Computed values

| formula | symmetry | system | functional | remark | result |
|---|---|---|---|---|---|
| ordered CuIn1.5Al0.5 | P-4m2, No. 115 | - | G0W0 from r2SCAN | - | hot-electron lifetime at 2 eV (G0W0) 16.5 fs; G₀W₀ IMFP for 2 eV electrons 20.3 nm; G₀W₀ IMFP for 5 eV electrons 4.2 nm; inelastic lifetime τ of 2 eV holes in the G0W0 approximation 10.6 fs; inelastic scattering length of holes at 2 eV in the G0W0 approximation 10.5 nm |
| Hf6AlN4 | P63/mmc, No. 194 | (10-10) face | r2SCAN | - | electron work function 3.90 eV |
| NiErSrH5 | P21/m, No. 11 | - | r2SCAN | - | G 37 GPa; Young's modulus 93 GPa |
| PtCo8 | I4/mmm, No. 139 | double counting: fixed, bands: r2scan, kelvin: 600 | r2SCAN+DMFT at 600 K with a fixed double counting | with mostly assumed scattering | electronic contribution to the thermal conductivity of the paramagnetic phase at 600 K (DMFT) 56.1 W m-1 K-1 |
| GeAsTe3 | R-3, No. 148 | temperature: 600, bands: hse06, carriers: holes, doping: 19 | AMSET without the carriers' screening of phonons (r2SCAN's bands fitted to HSE06's, with spin-orbit coupling) | - | p-type carrier mobility at 600 K computed with AMSET 14 cm² V⁻¹ s⁻¹; hole drift mobility along the second-best axis at T = 600 K from AMSET 13 cm² V⁻¹ s⁻¹; POP share of the total hole scattering rate at 600 K (pure crystal) 96 %; 1/τ_POP (holes, pure crystal, 600 K) 139.8 per ps; hole mobility at p = 10¹⁹ cm⁻³ and 600 K (AMSET) 13 cm² V⁻¹ s⁻¹; p-type conductivity at p = 10¹⁹ cm⁻³ and 600 K (AMSET) 21 S/cm |
| sodalite-type Ga3Na4Ge3O12Cl | - | - | r2SCAN | - | volume 16.5 Å³/atom |
| Co2ZnO4 | P4122, No. 91 | - | r2SCAN | - | net spin moment 0.00 μB per atom |
| GaHg2Te3I | P21, No. 4 | temperature: 300 | r2SCAN+rVV10 | - | maximum directional lattice thermal conductivity at 300 K from the Boltzmann transport equation with r2SCAN 0.67 W m-1 K-1; average LTC at 300 K excluding isotope scattering, from r2SCAN Boltzmann transport calculations 0.55 W m-1 K-1; relative weight of four-phonon processes in the scattering of heat-conducting phonons at 300 K (r2SCAN Boltzmann transport) 20.0 %; phonon MFP at 50% of cumulative κL at 300 K from the Boltzmann transport equation with r2SCAN 36.0 nm; r2SCAN-BTE κl ∥ a at 300 K 0.55 W m-1 K-1; κ_lat,b (300 K, BTE, r2SCAN) 0.47 W m-1 K-1 |
| Ca2Na2N | R-3m, No. 166 | - | r2SCAN+rVV10 | - | E_form -0.55 eV per atom |
| AlAuTi | F-43m, No. 216 | temperature: 300, bands: hse06, carriers: holes, doping: 19 | AMSET without the carriers' screening of phonons (r2SCAN's bands fitted to HSE06's, with spin-orbit coupling) | - | 1/τ_POP (holes, pure crystal, 300 K) 13.3 per ps; Seebeck coefficient calculated with AMSET at 300 K and a hole concentration of 10¹⁹ cm⁻³ 553 uV/K |
| InKSb4 | Fdd2, No. 43 | - | r2SCAN | - | net spin moment 0.00 μB per atom |
| K3Sn(B12Br12)Br3 | R3 | - | HSE06 | - | calculated band-gap energy 3.33 eV |